Crystal; Space group; System; Theory; Result
CsLu₂F₇; No. 65; -; r²SCAN; net spin moment 0.0 Bohr magnetons per atom
CsOH; P3m1; -; r²SCAN; "mass density 3.75 g/cm^3; energy above the convex hull of competing phases 69 meV/atom; cohesive energy E_c 3.29 eV atom⁻¹"
Li₃Be₄Si₄; No. 139; element: Li; PBEsol, harmonic; single-axis r.m.s. vibration amplitude of lithium at 298 K calculated with the PBEsol functional 0.167 angstrom
BaMnAsF; No. 129; -; r²SCAN; net spin moment 0.0 Bohr magnetons per atom
Ga₄GeSiS₄; No. 160; -; r2SCAN+D4; mass density 3.89 g/cm^3
SrBi; No. 221; wavelength: 633, thickness: 10; r²SCAN; "minimum plasma frequency over polarization directions 6.15 eV; lowest plasmon energy ħω_pl 10.55 eV; transparency bandwidth above the lowest plasmon energy 0.06 eV; reflectance R at λ = 633 nm 62 %; localised surface plasmon Q factor (−ε_1/ε_2) for 633 nm light 1.37; CIELAB L* 71"
ZrGa₂; No. 65; -; r2SCAN+rVV10; net spin moment 0.0 Bohr magnetons per atom
LiCoAs; No. 216; -; r²SCAN; "largest atomic magnetic moment 2.09 Bohr magnetons; volume magnetization μ_0M 0.00 T; ferromagnetic stabilization energy relative to the lowest competing magnetic order -129 meV per magnetic atom"
K₂Zn₂O₃; No. 14; temperature: 300; Boltzmann equation in PET-MAD, on a structure that the potential relaxed and DFT didn't; "wave-like tunneling fraction of κ_L at 300 K from the Boltzmann transport equation with a machine learning potential 11 %; four-phonon scattering fraction for heat-carrying phonons at 300 K (BTE, MLIP) 17 %; phonon MFP at 50% of cumulative κ_L at 300 K from the Boltzmann transport equation with an MLIP 15.4 nm"
ThPd₂Ge₂; No. 129; -; anisotropic Eliashberg theory in r2SCAN; anisotropic Eliashberg T_c (r2SCAN) 0.6 K
Y2PbC; P63/mmc; -; r2SCAN+rVV10; net spin moment 0.0 Bohr magnetons per atom
Th₂Re₃Tc; No. 194; -; PBEsol; "electron-phonon-coupling-weighted log-average phonon energy 10.6 meV; defect-free London length λ_L 67 nm; superconducting coherence length in the clean limit 149 nm; spread of SC gap Δ(k) over the FS 41 %; λ⟨ω²⟩ 108 meV²"
Cs₂ZnSiTe₄; No. 121; -; r2SCAN+rVV10; volume per atom 36 Å3/atom
strontium hydride chloride (SrHCl); No. 129; -; HSE06; theoretical direct band gap 5.05 eV
dihafnium nitride (Hf₂N); No. 164; -; PET-OMAD, quasi-harmonic to first order (on a structure that the potential relaxed and DFT didn't); "average linear thermal expansion coefficient at 300 K (machine-learning potential) 7.1 10⁻⁶/K; average linear CTE (300–1000 K, MLIP) 7.8 10⁻⁶/K; MLIP-predicted mode-averaged Gruneisen parameter at T = 300 K 1.51; a-axis CTE at 300 K (MLIP) 6.4 10⁻⁶/K; linear thermal expansion coefficient along the b axis at 300 K from a machine-learned potential 6.4 10⁻⁶/K; thermal expansion coefficient along the c axis at 300 K from a machine-learned potential 8.3 10⁻⁶/K"
BaSbAsO₆; No. 149; -; r²SCAN; static ε_r 10